Computed values

When the hydrogen–fluorine neutral-atom pair in isolation (lowest-energy state found, separate α and β spatial orbitals) is calculated with scalar-relativistic r2SCAN, the net unpaired electron count at an internuclear distance of 0.6 Å is 0.00, the net unpaired electron count at an internuclear distance of 0.7 Å is 0.00 and the net unpaired electron count at an internuclear distance of 0.8 Å is 0.00.

We ran scalar-relativistic r2SCAN on the silicon–tantalum neutral-atom pair in isolation (lowest-energy state found, separate α and β spatial orbitals) and found that its net unpaired electron count at an internuclear distance of 1.2 Å is 3, its net unpaired electron count at an internuclear distance of 1.3 Å is 3, its net unpaired electron count at an internuclear distance of 1.4 Å is 3, its net unpaired electron count at an internuclear distance of 1.5 Å is 3, its net unpaired electron count at an internuclear distance of 1.6 Å is 3 and its net unpaired electron count at an internuclear distance of 1.8 Å is 3.

We ran scalar-relativistic LDA on an isolated pair of neutral Ge and Rb atoms (lowest electronic state found, spin-unrestricted) (remark: unlike r2SCAN's) and found that its net unpaired electron count at an internuclear distance of 0.5 Å is 1 and its net unpaired electron count at an internuclear distance of 2.2 Å is 1.

When the sulfur–arsenic neutral-atom pair in isolation (lowest-energy state found, separate α and β spatial orbitals) is calculated with scalar-relativistic ωB97M-V (remark: unlike r2SCAN's), the net unpaired electron count at an internuclear distance of 0.4 Å is 1 and the net unpaired electron count at an internuclear distance of 0.6 Å is 1.

We ran scalar-relativistic MP2 on an isolated pair of neutral Co and Cu atoms (lowest electronic state found, spin-unrestricted) (remark: less sure, as one determinant describes the pair poorly; unlike r2SCAN's) and found that its net unpaired electron count at an internuclear distance of 1 Å is 4.

We ran scalar-relativistic r2SCAN on an isolated pair of neutral Nb and Ru atoms (lowest electronic state found, spin-unrestricted) and found that its net unpaired electron count at an internuclear distance of 0.8 Å is 1, its net unpaired electron count at an internuclear distance of 0.9 Å is 1, its net unpaired electron count at an internuclear distance of 1 Å is 1, its net unpaired electron count at an internuclear distance of 1.1 Å is 1, its net unpaired electron count at an internuclear distance of 1.2 Å is 1 and its net unpaired electron count at an internuclear distance of 1.3 Å is 1.

When the tin–tellurium neutral-atom pair in isolation (lowest-energy state found, separate α and β spatial orbitals) is calculated with scalar-relativistic r2SCAN, the net unpaired electron count at an internuclear distance of 1.5 Å is 0.00, the net unpaired electron count at an internuclear distance of 1.6 Å is 0.00, the net unpaired electron count at an internuclear distance of 1.8 Å is 0.00, the net unpaired electron count at an internuclear distance of 2 Å is 0.00, the net unpaired electron count at an internuclear distance of 2.2 Å is 0.00 and the net unpaired electron count at an internuclear distance of 2.4 Å is 0.00.

When an isolated pair of neutral Ti and Cd atoms (lowest electronic state found, spin-unrestricted) is calculated with scalar-relativistic Hartree-Fock (remark: unlike r2SCAN's), the net unpaired electron count at an internuclear distance of 0.35 Å is 2 and the net unpaired electron count at an internuclear distance of 2.6 Å is 2.

We ran scalar-relativistic MP2 on the nickel–palladium neutral-atom pair in isolation (lowest-energy state found, separate α and β spatial orbitals) (remark: unlike r2SCAN's) and found that its net unpaired electron count at an internuclear distance of 1.1 Å is 2, its net unpaired electron count at an internuclear distance of 1.5 Å is 0.00 and its net unpaired electron count at an internuclear distance of 2 Å is 0.00.

We ran scalar-relativistic r2SCAN on the aluminum–nickel neutral-atom pair in isolation (lowest-energy state found, separate α and β spatial orbitals) and found that its net unpaired electron count at an internuclear distance of 0.5 Å is 3, its net unpaired electron count at an internuclear distance of 0.6 Å is 3, its net unpaired electron count at an internuclear distance of 0.7 Å is 3, its net unpaired electron count at an internuclear distance of 0.8 Å is 3, its net unpaired electron count at an internuclear distance of 1 Å is 1 and its net unpaired electron count at an internuclear distance of 1.1 Å is 1.

When the niobium–mercury neutral-atom pair in isolation (lowest-energy state found, separate α and β spatial orbitals) is calculated with scalar-relativistic r2SCAN, the net unpaired electron count at an internuclear distance of 0.35 Å is 1, the net unpaired electron count at an internuclear distance of 0.45 Å is 3, the net unpaired electron count at an internuclear distance of 0.5 Å is 3, the net unpaired electron count at an internuclear distance of 0.6 Å is 3, the net unpaired electron count at an internuclear distance of 0.7 Å is 3 and the net unpaired electron count at an internuclear distance of 0.8 Å is 3.

When the fluorine–antimony neutral-atom pair in isolation (lowest-energy state found, separate α and β spatial orbitals) is calculated with scalar-relativistic r2SCAN, the net unpaired electron count at an internuclear distance of 1.1 Å is 2, the net unpaired electron count at an internuclear distance of 1.2 Å is 2, the net unpaired electron count at an internuclear distance of 1.3 Å is 2, the net unpaired electron count at an internuclear distance of 1.4 Å is 2, the net unpaired electron count at an internuclear distance of 1.5 Å is 2 and the net unpaired electron count at an internuclear distance of 1.6 Å is 2.

When the argon–hafnium neutral-atom pair in isolation (lowest-energy state found, separate α and β spatial orbitals) is calculated with scalar-relativistic MP2 (remark: unlike r2SCAN's), the net unpaired electron count at an internuclear distance of 1 Å is 0.00, the net unpaired electron count at an internuclear distance of 1.2 Å is 2, the net unpaired electron count at an internuclear distance of 1.3 Å is 2, the net unpaired electron count at an internuclear distance of 1.4 Å is 2 and the net unpaired electron count at an internuclear distance of 1.5 Å is 2.

We ran scalar-relativistic r2SCAN on the fluorine–barium neutral-atom pair in isolation (lowest-energy state found, separate α and β spatial orbitals) and found that its net unpaired electron count at an internuclear distance of 1.1 Å is 1, its net unpaired electron count at an internuclear distance of 1.2 Å is 1, its net unpaired electron count at an internuclear distance of 1.3 Å is 1, its net unpaired electron count at an internuclear distance of 1.4 Å is 1, its net unpaired electron count at an internuclear distance of 1.5 Å is 1 and its net unpaired electron count at an internuclear distance of 1.6 Å is 1.

When the vanadium–lutetium neutral-atom pair in isolation (lowest-energy state found, separate α and β spatial orbitals) is calculated with scalar-relativistic ωB97M-V (remark: unlike r2SCAN's), the net unpaired electron count at an internuclear distance of 1.3 Å is 2, the net unpaired electron count at an internuclear distance of 1.4 Å is 2, the net unpaired electron count at an internuclear distance of 1.5 Å is 2, the net unpaired electron count at an internuclear distance of 1.6 Å is 2 and the net unpaired electron count at an internuclear distance of 2 Å is 6.

When an isolated pair of neutral He and Cr atoms (lowest electronic state found, spin-unrestricted) is calculated with scalar-relativistic MP2 (remark: unlike r2SCAN's), the net unpaired electron count at an internuclear distance of 0.4 Å is 0.00, the net unpaired electron count at an internuclear distance of 0.7 Å is 0.00 and the net unpaired electron count at an internuclear distance of 1.2 Å is 6.

We ran scalar-relativistic r2SCAN on an isolated pair of neutral Sc and Rh atoms (lowest electronic state found, spin-unrestricted) (remark: spin-contaminated, so the true ground state's may differ) and found that its net unpaired electron count at an internuclear distance of 0.45 Å is 0.00 and its net unpaired electron count at an internuclear distance of 0.5 Å is 0.00.

We ran scalar-relativistic MP2 on the cobalt–indium neutral-atom pair in isolation (lowest-energy state found, separate α and β spatial orbitals) (remark: less sure, as one determinant describes the pair poorly; unlike r2SCAN's) and found that its net unpaired electron count at an internuclear distance of 1.2 Å is 2 and its net unpaired electron count at an internuclear distance of 1.8 Å is 0.00.

When the calcium–antimony neutral-atom pair in isolation (lowest-energy state found, separate α and β spatial orbitals) is calculated with scalar-relativistic r2SCAN (remark: spin-contaminated, so the true ground state's may differ), the net unpaired electron count at an internuclear distance of 0.25 Å is 1.

When the helium–niobium neutral-atom pair in isolation (lowest-energy state found, separate α and β spatial orbitals) is calculated with scalar-relativistic CCSD(T) (remark: unlike r2SCAN's), the net unpaired electron count at an internuclear distance of 1.1 Å is 3.

When the nitrogen–gold neutral-atom pair in isolation (lowest-energy state found, separate α and β spatial orbitals) is calculated with scalar-relativistic Hartree-Fock (remark: unlike r2SCAN's), the net unpaired electron count at an internuclear distance of 0.4 Å is 2.

When an isolated pair of neutral Cr and Os atoms (lowest electronic state found, spin-unrestricted) is calculated with scalar-relativistic MP2 (remark: less sure, as one determinant describes the pair poorly; unlike r2SCAN's), the net unpaired electron count at an internuclear distance of 1.4 Å is 0.00, the net unpaired electron count at an internuclear distance of 1.5 Å is 0.00 and the net unpaired electron count at an internuclear distance of 1.6 Å is 0.00.

We ran scalar-relativistic r2SCAN on the fluorine–niobium neutral-atom pair in isolation (lowest-energy state found, separate α and β spatial orbitals) (remark: spin-contaminated, so the true ground state's may differ) and found that its net unpaired electron count at an internuclear distance of 1.1 Å is 0.00 and its net unpaired electron count at an internuclear distance of 1.2 Å is 0.00.

We ran scalar-relativistic LDA on the lithium–rhodium neutral-atom pair in isolation (lowest-energy state found, separate α and β spatial orbitals) (remark: unlike r2SCAN's) and found that its net unpaired electron count at an internuclear distance of 1.5 Å is 0.00.